Computed values

Within r2SCAN, Rb2CuAsO4 (P21/m) is found to have an effective mass of holes in the b direction of 0.59 m_e. Ca4Au2Ge (R-3m) was studied in r2SCAN, where its first-neighbor distance r(Ca–Au) equals 3.07 angstrom and its first-neighbor distance r(Ca–Ge) equals 3.10 angstrom. Within r2SCAN, BaLa5S8 (I-4) is found to have an average Bader volume of Ba of 23.9 Å3, an average Bader volume of La of 21.1 Å3 and an average Bader volume of S of 27.3 Å3. MnZr2S4 (C2/m) was studied in r2SCAN, where its Mn 3d projected DOS at the Fermi level (states/eV per Mn atom) equals 0.15, its Zr 4d projected DOS at the Fermi level (states/eV per Zr atom) equals 0.70 and its S 3p projected DOS at the Fermi level (states/eV per S atom) equals 0.083. Within r²SCAN+rVV10, NaLiSn2Br6 (R3) is found to have an energy above hull (E_hull) of 33 meV/atom, a cohesive energy of 3.03 eV per atom, a calculated density of 4.05 g/cm^3 and a formation energy per atom including spin-orbit coupling of -1.166 eV per atom. Within r²SCAN+U, Cs2Fe2O(PO4)2 (P-1) is found to have a V_zz(Cs) of 6.48 ×10²¹ V/m², a η_Q(Cs) of 0.49, a magnitude of C_Q(Cs) of 0.537 MHz, a highest Cs NQR frequency of 0.112 MHz, a V_zz(Fe) of -5.18 ×10²¹ V/m² and a η_Q(Fe) of 0.21. Within r²SCAN+rVV10, NaTlNpCl6 (P-31c) is found to have an energy above hull (E_hull) of 19 meV/atom, a cohesive energy of 3.79 eV per atom, a calculated density of 4.01 g/cm^3 and a formation energy per atom including spin-orbit coupling of -1.959 eV per atom. Within r²SCAN+U, NiU3O10 (P-1) is found to have a K_0 of 109 GPa. Within r2SCAN, CoCu2Al8 (C2/m) is found to have an ε′(633 nm) of -8.4 and an imaginary permittivity ε″ at 633 nm of 31. MgNi10P3 (Fm-3m) was studied in r2SCAN, where its cell volume per atom equals 11.8 Å^3/atom. Hf4FeRh3 (P4/mmm) was studied in r2SCAN, where its ρλ figure of merit along the worst transport axis equals 56.5 ×10⁻¹⁶ Ω m². CsKCuBr4 (P21/m) was studied in r²SCAN+rVV10 shifted to the HSE06 gap, where its index of refraction along b at a wavelength of 589 nm equals 1.44, its n(589 nm) at 37° from the a axis equals 1.98 and its principal refractive index at 589 nm (axis inclined 48° to c) equals 2.09. VRh5Zn2 (I4/mmm) was studied in r2SCAN, where its V 3d orbital occupancy per atom equals 3.7, its centroid of the occupied V 3d PDOS (E_F = 0) equals -2.35 eV, its Rh 4d orbital occupancy per atom equals 8.4, its centroid of the occupied Rh 4d PDOS (E_F = 0) equals -2.84 eV, its Zn 3d orbital occupancy per atom equals 10 and its centroid of the occupied Zn 3d PDOS (E_F = 0) equals -7.19 eV. Within r2SCAN, RbYbF3 (Pm-3m) is found to have a density of states at the Fermi energy of 0.66 per eV per atom. Within r2SCAN, MnRu5Al6 (Immm) is found to have a stiffness coefficient c11 of 368 GPa, a stiffness coefficient c12 of 109 GPa, a stiffness coefficient c13 of 108 GPa, a stiffness coefficient c22 of 308 GPa, a stiffness coefficient c23 of 147 GPa and a stiffness coefficient c33 of 357 GPa. CsZn5Cl11 (C2/m) was studied in r²SCAN+rVV10, where its energy above hull (E_hull) equals 63 meV/atom, its cohesive energy equals 2.88 eV per atom and its calculated density equals 3.36 g/cm^3.